DFT results

crystal; space group; system; method; result
AlV₂TaNb₂; C2/m; strained +1.5% in shear between [001] and [010]; AM05; D(E) averaged from about 0.2 eV below to about 0.2 eV above EF 0.978 states/eV per atom
ordered TlAgSe₀.₅S₀.₅; P4mm; -; r2SCAN meta-GGA; atomic volume 24.9 Å³/atom
Cu₃W; I4/mmm; -; WC; calculated bandgap 0.00 eV
Pb3Sn2Se5; I4/mmm; -; HSE06 hybrid DFT; calculated Eg (direct) 0.197 eV